First-principles data

## thermal ALD of ruthenium films on Ru(0001) from Ru(CO)<sub>5</sub>, with O<sub>2</sub> as the second reactant, doses: 10 Pa for 2 s then 100 Pa for 10 s, with 5 s purges
a mean-field microkinetic model on r2SCAN+rVV10//rev-vdW-DF2 (worse than guessing on published processes) results
remark: this model missed its lab check; the model has no sink for the precursor's carbon, so any that stays limits growth
ALD window lower temperature limit, 50–400 °C scan: 75 °C

## rhodium thermal ALD on a Rh(111) substrate with [Rh(hfac)(CO)<sub>2</sub>] as precursor and O<sub>2</sub> and CH<sub>3</sub>OH as first and second co-reactants, doses: 10 Pa for 2 s then 100 Pa for 10 s then 100 Pa for 10 s, with 5 s purges, hfac: hexafluoroacetylacetonate
a mean-field microkinetic model on optB88-vdW//rev-vdW-DF2 (worse than guessing on published processes) results
remark: this model missed its lab check; the model has no sink for the precursor's carbon, so any that stays limits growth
ALD window lower temperature limit, 50–400 °C scan: 175 °C